| compound | symmetry | case | theory | result |
|---|---|---|---|---|
| Hf3ZrCN3 | #221 | - | r2SCAN meta-GGA | minimum optical phonon frequency ω_min at the Γ point (imaginary modes negative) 151.2 cm^-1 |
| BaZn2AlSn | #107 | - | vdW-DF-cx | formation energy -0.37 eV atom⁻¹ |
| Rb2TlI3 | #71 | (001)-plane biaxial strain: +1.5% | DFT-LDA | calculated minimum direct band gap 3.090 eV |
| Hg2SnTe2Se2 | #3 | at 6 GPa | B1WC | cell volume per atom 27.2 Å³ per atom |
| HfNi2Cu3 | #65 | - | r2SCAN meta-GGA | N(E) within ~0.4 eV of EF 0.524 states/eV per atom; highest zone-center phonon frequency of the computed cell 372.2 cm^-1 |
| CoSnCl5F | P1 | at 0.5 GPa | HISS | magnetization M 0.38 μB/atom |
| PbBi2HfO6 | R3 | - | r2SCAN meta-GGA | hole effective mass (harmonic mean over directions) 0.947 m0 |
| NaRbTa2S4 | P-3m1 | - | TASK | hole effective mass (harmonic mean over directions) 0.566 m0 |
| CaYIr4 | #216 | - | HISS | minimum optical phonon frequency ω_min at the Γ point (imaginary modes negative) -33.81 cm^-1 |
| Au2SiS3 | Cmc21 | - | HSE06 hybrid DFT | calculated minimum direct band gap 2.396 eV |
| Pt2AgZn | Pmmm | - | SCAN | N(E) within ~0.2 eV of EF 0.332 states/eV per atom; average Fermi velocity 8.323 10⁵ m/s |
| LiCa4B3N6 | #229 | lattice parameters set to LiSr4B3N6 values | r2SCAN meta-GGA | mean nearest-neighbour (NN) spacing 1.803 angstrom; mean bond length between the Ca site and its 6 nearest neighbours 2.682 angstrom |